Within BEEF-vdW, HfTi2N (Cmmm, No. 65) is found to have an electronic density of states near the Fermi level (within about 0.2 eV) of 0.449 states/eV per atom and an avg. Fermi velocity v_F of 3.517 10⁵ m/s. Within DFT-LDA, Hf4PtPd (P4/mmm, No. 123) ([001] axis strained uniaxially by +1.2%) is found to have an electronic density of states near the Fermi level (within about 0.2 eV) of 0.586 states/eV per atom. Si4Ge3Sn (R3m) was studied in DFT (PBEsol), where its electronic density of states near the Fermi level (within about 0.2 eV) equals 0.112 states/eV per atom. Within DFT (PBEsol), Zr4GaSiC2 (P-6m2, No. 187) is found to have an electronic density of states near the Fermi level (within about 0.2 eV) of 0.349 states/eV per atom, a Voigt–Reuss–Hill shear modulus of 98.28 GPa, an isotropic Young's modulus in the Voigt–Reuss–Hill (VRH) scheme of 241.5 GPa, an elastic stiffness constant C11 of 277.1 GPa, an elastic stiffness constant C12 of 79.91 GPa and an elastic stiffness constant C13 of 90.98 GPa. Fe2CoIr6 (P-31m, No. 162) ((0001) plane strained biaxially by +3%) was studied in DFT (PBEsol), where its electronic density of states near the Fermi level (within about 0.2 eV) equals 1.044 states/eV per atom, its DOS spin polarization near E_F equals -10.59 %, its largest atomic spin magnetic moment equals 2.627 μ_B, its E_strain equals 48.10 meV atom⁻¹ and its half-trace of the in-plane stress tensor (compression negative) equals 18.02 GPa. Within optB88-vdW, CoTeI (Pmmn, No. 59) (under 2 GPa) is found to have an electronic density of states near the Fermi level (within about 0.2 eV) of 0.491 states/eV per atom. ordered Ta0.5Nb0.5Au4 (Cmmm, No. 65) was studied in SOGGA, where its electronic density of states near the Fermi level (within about 0.2 eV) equals 0.445 states/eV per atom. Within DFT (PBEsol), Al2B3N4As (Imm2, No. 44) (lattice parameters set to Al2B3N4P values) is found to have an electronic density of states near the Fermi level (within about 0.2 eV) of 0.045 states/eV per atom. HfCu2Zn (P4/mmm, No. 123) (lattice parameters set to HfIr2Zn values) was studied in DFT-LDA, where its electronic density of states near the Fermi level (within about 0.2 eV) equals 0.886 states/eV per atom. Au2CuSn (R3m, No. 160) ((10-10) plane strained biaxially by -0.5%) was studied in DFT (PBEsol), where its electronic density of states near the Fermi level (within about 0.2 eV) equals 0.347 states/eV per atom, its avg. Fermi velocity v_F equals 9.693 10⁵ m/s, its E_strain equals 0.375 meV atom⁻¹ and its half-trace of the in-plane stress tensor (compression negative) equals -0.422 GPa. Pd2Cd5Cu (Cmmm) was studied in DFT (r2SCAN), where its electronic density of states near the Fermi level (within about 0.2 eV) equals 0.299 states/eV per atom. famatinite Cu3SbS4 (I-42m, No. 121) ([100] axis strained uniaxially by +1%) was studied in r²SCAN+D3(BJ)+SOC, where its electronic density of states near the Fermi level (within about 0.2 eV) equals 0.134 states/eV per atom, its E_strain equals 0.301 meV atom⁻¹ and its uniaxial stress (tension positive) equals 0.516 GPa. Within optB88-vdW, LaNiGe3 (I4mm, No. 107) is found to have an electronic density of states near the Fermi level (within about 0.2 eV) of 0.268 states/eV per atom. Within SG4, V4MoC4 (I4/m, No. 87) is found to have an electronic density of states near the Fermi level (within about 0.2 eV) of 0.472 states/eV per atom. Within DFT (PBEsol), Ru2Pt (C2/c, No. 15) is found to have an electronic density of states near the Fermi level (within about 0.2 eV) of 1.033 states/eV per atom. BaLaTi2O5 (P4/mmm, No. 123) was studied in DFT (r2SCAN), where its electronic density of states near the Fermi level (within about 0.2 eV) equals 0.377 states/eV per atom. Within DFT (PBEsol), SrMgIn2Al (I-4m2, No. 119) is found to have an electronic density of states near the Fermi level (within about 0.2 eV) of 0.271 states/eV per atom, a Voigt–Reuss–Hill shear modulus of 28.70 GPa, an isotropic Young's modulus in the Voigt–Reuss–Hill (VRH) scheme of 71.12 GPa, an elastic stiffness constant C11 of 71.14 GPa, an elastic stiffness constant C12 of 34.28 GPa and an elastic stiffness constant C13 of 26.27 GPa. Within r²SCAN+D3(BJ), vanadium ditelluride (P63mc, No. 186) is found to have an electronic density of states near the Fermi level (within about 0.2 eV) of 0.672 states/eV per atom, a DOS spin polarization near E_F of 74.75 % and a largest atomic spin magnetic moment of 1.646 μ_B. Within HSEsol, PtIn2 (Fm-3m, No. 225) (strained +1.5% in shear between [110] and [001]) is found to have an electronic density of states near the Fermi level (within about 0.2 eV) of 0.323 states/eV per atom, an avg. Fermi velocity v_F of 13.43 10⁵ m/s, an E_strain of 0.635 meV atom⁻¹ and a τ_shear of 0.737 GPa. MgPdCuGa (F-43m, No. 216) was studied in SCAN, where its electronic density of states near the Fermi level (within about 0.2 eV) equals 0.283 states/eV per atom and its avg. Fermi velocity v_F equals 11.39 10⁵ m/s. Ti3Ir2In3 (P-62m, No. 189) was studied in DFT-LDA, where its electronic density of states near the Fermi level (within about 0.2 eV) equals 0.477 states/eV per atom. LaAl (P63/mmc, No. 194) (lattice parameters set to SrAl values) was studied in DFT (PBEsol), where its electronic density of states near the Fermi level (within about 0.2 eV) equals 1.621 states/eV per atom. Co3Ga2Ge2 (Immm) was studied in DFT (PBEsol), where its electronic density of states near the Fermi level (within about 0.2 eV) equals 0.540 states/eV per atom, its Voigt–Reuss–Hill shear modulus equals 73.15 GPa, its isotropic Young's modulus in the Voigt–Reuss–Hill (VRH) scheme equals 190.6 GPa, its Poisson's ratio ν_H in the Hill approximation equals 0.303, its longitudinal wave speed c_L in a polycrystal equals 5.503 km s⁻¹ and its transverse wave speed c_T in a polycrystalline solid equals 2.927 km s⁻¹. Within DFT (PBEsol), NbPd4 (I4/m, No. 87) ((001) plane strained biaxially by -1.5%) is found to have an electronic density of states near the Fermi level (within about 0.2 eV) of 0.811 states/eV per atom, an E_strain of 5.064 meV atom⁻¹ and a half-trace of the in-plane stress tensor (compression negative) of -3.632 GPa. V3MoSi2 (Fmm2, No. 42) (lattice parameters set to Ta3MoSi2 values) was studied in DFT (PBEsol), where its electronic density of states near the Fermi level (within about 0.2 eV) equals 1.212 states/eV per atom, its intraband plasma frequency ω_p (isotropic average) equals 2.988 eV and its ρ × λ (directional average) equals 11.64 10⁻¹⁶ Ω m². Sr2AuSb (P4/mmm, No. 123) was studied in TPSS, where its electronic density of states near the Fermi level (within about 0.2 eV) equals 0.308 states/eV per atom, its avg. Fermi velocity v_F equals 6.366 10⁵ m/s and its energy per atom referenced to the Fm-3m structure equals 80.32 meV atom⁻¹. Pd (Fm-3m) (+2.4% uniaxial strain along [110]) was studied in AM05, where its electronic density of states near the Fermi level (within about 0.2 eV) equals 2.176 states/eV per atom, its avg. Fermi velocity v_F equals 2.994 10⁵ m/s, its intraband plasma frequency ω_p (isotropic average) equals 7.510 eV, its ρ × λ (directional average) equals 4.019 10⁻¹⁶ Ω m², its E_strain equals 3.378 meV atom⁻¹ and its uniaxial stress (tension positive) equals 2.795 GPa. Experiment gives unstrained Pd (Fm-3m) a plasma energy of 6.5 eV (crystalline, Drude fit). Within DFT-LDA, ZnLaPtAu (R3m, No. 160) (lattice parameters set to MgLaPtAu values) is found to have an electronic density of states near the Fermi level (within about 0.2 eV) of 0.468 states/eV per atom and an avg. Fermi velocity v_F of 5.933 10⁵ m/s. Within r²SCAN+D3(BJ)+SOC, Sc4Zr (I4/m, No. 87) is found to have an electronic density of states near the Fermi level (within about 0.2 eV) of 1.345 states/eV per atom. SrAgIn (Imm2) was studied in MVS, where its electronic density of states near the Fermi level (within about 0.2 eV) equals 0.475 states/eV per atom. Within MS2, VCo3Al2 (P4/mmm, No. 123) is found to have an electronic density of states near the Fermi level (within about 0.2 eV) of 0.498 states/eV per atom, a DOS spin polarization near E_F of 69.42 % and a largest atomic spin magnetic moment of 1.027 μ_B. CuSn3O4 (Amm2, No. 38) (lattice parameters set to CdSn3O4 values) was studied in hybrid DFT (HSE06), where its electronic density of states near the Fermi level (within about 0.2 eV) equals 0.167 states/eV per atom.